DFT results

CdSnGeZnO4 in Pm, +4.5% shear strain between [010] and [001]
functional: PBE0+SOC
calculated Eg (direct): 2.826 eV
E(ε) − E(0): 1.610 meV per atom
shear stress τ: 0.769 GPa

Rb2K2HgP2 in R-3m
functional: DD-RSH-CAM
calculated Eg (direct): 2.045 eV